Computed values

Q: What does r2SCAN, initial state alone give for LiAgCdSiS4 (space group I-4, No. 82) (element: Ag)?
A: The mean initial-state estimate of the Ag 3d5/2 binding energy is 366.16 eV and the range of the initial-state estimates of Ag 3d5/2 over the sites is 0.00 eV.